Q: What does DFT (r2SCAN) give for Cs2BiCu3F12 in R-3m?
A: The nearest-neighbour Cu–F distance is 1.92 angstrom, the nearest-neighbour Bi–F distance is 2.29 angstrom and the nearest-neighbour Cs–F distance is 3.08 angstrom.

Task: estimate the DFT (r2SCAN) result for Ir2CoGa in P4/mmm.
Answer: L* 78, CIELAB a* -2, b* coordinate in CIELAB colour space -1 and chroma in the CIE L*a*b* colour space 2

Q: What does DFT (r2SCAN) give for Li2AgSn in F-43m, no. 216?
A: The average net Bader charge per Li atom is 0.86 e, the average net Bader charge per Ag atom is -0.89 e and the average net Bader charge per Sn atom is -0.83 e.

Q: What does hybrid DFT (HSE06) give for CdZnO2 in Pmn2_1, no. 31?
A: The theoretical E_g^dir is 1.47 eV and the theoretical energy gap including spin-orbit interaction is 1.45 eV.

Q: What does r2SCAN+U give for NaLiMn(CO3)(PO4) in P2_1, no. 4?
A: The average net Bader charge per Na atom is 0.90 e, the average net Bader charge per Li atom is 0.92 e, the average net Bader charge per Mn atom is 1.89 e, the average net Bader charge per C atom is 2.39 e, the average net Bader charge per P atom is 3.88 e and the average net Bader charge per O atom is -1.43 e.

Task: estimate the DFT (r2SCAN) result for KSi2O4(OH) in C2/m.
Answer: energy separation between the two highest valence bands 0.00 eV

Q: What does DFT (r2SCAN) give for Nd2Rh2In in P4/mbm, no. 127?
A: The 5d-projected local density of states at the Fermi level per eV per neodymium atom is 0.57, the 4d-projected local density of states at the Fermi level per eV per rhodium atom is 0.51, the 5s-projected local density of states at the Fermi level per eV per indium atom is 0.060 and the 5p-projected local density of states at the Fermi level per eV per indium atom is 0.39.

Q: What does DFT (r2SCAN) give for Cs2KBO3 in C2?
A: The O 2p PDOS per atom integrated over occupied states is 5.1 and the centre of gravity of the occupied O 2p states with respect to the top of the valence band is -2.04 eV.

Q: What does DFT (r2SCAN) give for YCrS3 in Pnma, no. 62?
A: The stiffness matrix element C44 is 60.9 GPa, the stiffness matrix element C55 is 54.0 GPa and the stiffness matrix element C66 is 74.1 GPa.

Task: estimate the DFT (r2SCAN) result for TlMnTeO6 in P312, no. 149.
Answer: L* 49, CIELAB a* 11, b* coordinate in CIELAB colour space -9 and chroma in the CIE L*a*b* colour space 15

Task: estimate the r2SCAN+rVV10 result for C7H10Al3FNO12P3 in P-1.
Answer: effective mass of holes at 6° to the b-axis 26 m₀

Task: estimate the r2SCAN+rVV10 result for PbSe (lead monoselenide) in P6_3mc, no. 186.
Answer: nearest-neighbour Pb–Se distance 2.98 angstrom

Task: estimate the DFT (r2SCAN) result for Cs2EuF5 in C2/m, no. 12.
Answer: formation enthalpy -3.5 eV per atom

Q: What does DFT (r2SCAN) give for Rb2AgF6 in I4/mmm?
A: The total magnetic moment per atom is 0.0 μB/atom.

Task: estimate the DFT (r2SCAN) result for Mg4Rh7Ge6 in Im-3m, no. 229.
Answer: optical dielectric constant (real part, 633 nm) 4.6 and imaginary part of the dielectric function at 633 nm 23

Q: What does DFT (r2SCAN) give for WPt6Cu in P4/mmm?
A: The imaginary part of the interband dielectric function at 0.5 eV is 36, the imaginary part of the interband dielectric function at 0.75 eV is 54, the imaginary part of the interband dielectric function at 1 eV is 65, the imaginary part of the interband dielectric function at 1.25 eV is 63, the imaginary part of the interband dielectric function at 1.5 eV is 51 and the imaginary part of the interband dielectric function at 2 eV is 57.

Q: What does r2SCAN+rVV10 give for GeSi2Se6 in C2/c?
A: The E_above_hull is 54 meV per atom, the E_coh is 3.70 eV per atom and the crystallographic density D_x is 4.28 g/cc.

Task: estimate the DFT (r2SCAN) result for MgCoIr in Imma, no. 74.
Answer: modulus of the Co atomic spin moment with SO coupling 1.71 μ_B

Task: estimate the r2SCAN+rVV10 result for C8H6Br4 in P-1.
Answer: nearest-neighbour C–H distance 1.08 angstrom, closest C–C contact distance 1.38 angstrom and nearest-neighbour C–Br distance 1.97 angstrom

Q: What does DFT (r2SCAN) give for TaPd6Cu5 in Cmmm, no. 65?
A: The average net Bader charge per Ta atom is 1.64 e, the average net Bader charge per Pd atom is -0.41 e and the average net Bader charge per Cu atom is 0.17 e.

Task: estimate the DFT (r2SCAN) result for Fr3RbTe2O8 in P-3m1.
Answer: O 2p PDOS per atom integrated over occupied states 5.0 and centre of gravity of the occupied O 2p states with respect to the top of the valence band -1.09 eV

Task: estimate the r2SCAN+rVV10 result for Sr2LaInSe4 in P2/m, no. 10.
Answer: pressure derivative of the band gap -122 meV/GPa, theoretical hydrostatic deformation potential of the gap (dE_g/dlnV) 5.52 eV, theoretical volume deformation potential of the minimum direct band gap 4.55 eV and K 45.2 GPa

Task: estimate the DFT (r2SCAN) result for TmCuAs2 in P4/nmm, no. 129.
Answer: crystallographic density D_x 8.78 g/cc

Task: estimate the DFT (r2SCAN) result for CaNi2In9 in P6/mmm, no. 191.
Answer: imaginary part of the interband dielectric function at 0.5 eV 87, imaginary part of the interband dielectric function at 0.75 eV 71, imaginary part of the interband dielectric function at 1 eV 63, imaginary part of the interband dielectric function at 1.25 eV 57, imaginary part of the interband dielectric function at 1.5 eV 44 and imaginary part of the interband dielectric function at 2 eV 23

Q: What does DFT (r2SCAN) give for TlY(SO4)2 in C2/m?
A: The theoretical E_g^dir is 5.89 eV and the theoretical energy gap including spin-orbit interaction is 5.45 eV.

Task: estimate the r2SCAN + SOC result for C2H4LiO5P in P2_1/c, no. 14.
Answer: hole-band spin splitting 0.00 meV, valence-band linear Rashba/Dresselhaus spin-splitting coefficient 0.00 eV Å, spin-orbit-induced spin splitting in the conduction band 0.00 meV and k-linear conduction-band spin-splitting coefficient 0.00 eV Å

Task: estimate the r2SCAN + SOC result for Cs2ThAt6 in Fm-3m, no. 225.
Answer: hole-band spin splitting 0.00 meV, valence-band linear Rashba/Dresselhaus spin-splitting coefficient 0.00 eV Å, spin-orbit-induced spin splitting in the conduction band 0.00 meV and k-linear conduction-band spin-splitting coefficient 0.00 eV Å

Q: What does DFT (r2SCAN) give for Mg6SeS5 in C2/m?
A: The modulus of rigidity is 55.1 GPa, the E-modulus is 134 GPa, the Poisson's ratio ν is 0.21, the crystallographic density D_x is 2.95 g/cc, the K is 77.0 GPa and the A^U is 0.02.

Task: estimate the DFT (r2SCAN) result for Ti3NbAl2C2 in P3m1.
Answer: dip position in the reflection spectrum 560 nm and reflectivity at the dip 42 %

Task: estimate the DFT (r2SCAN) result for PdSe (palladium monoselenide) in P6_3/mmc, no. 194.
Answer: Bader volume averaged over Pd sites 16.2 Å^3 and Bader volume averaged over Se sites 20.6 Å^3

Task: estimate the r2SCAN+rVV10 result for Cs2SrCuBr6 in P4/mmm, no. 123.
Answer: formation enthalpy -1.6 eV per atom

Q: What does r2SCAN+rVV10 give for BaCdS2 in Pnma?
A: The stiffness matrix element C11 is 77.3 GPa, the stiffness matrix element C12 is 30.7 GPa, the stiffness matrix element C13 is 25.5 GPa, the stiffness matrix element C22 is 97.4 GPa, the stiffness matrix element C23 is 38.4 GPa and the stiffness matrix element C33 is 70.1 GPa.